HSE06 run on MnFe2Ni3 in Amm2 finished: magnetic moment = 1.96 μB/atom